AM05 gives Ba substituting for K (8-fold site) in K2As3 (Fmmm) (1 in 12) (remark: doubtful: it includes the strain energy of another functional's geometry) a substitutional energy of -0.70 eV.

mBEEF predicts that the Bi<sub>Te</sub> defect in a sheet of Te<sub>2</sub>SeO<sub>7</sub> (1 out of 8) (remark: doubtful: it includes the strain energy of another functional's geometry) has a substitutional energy of 0.86 eV.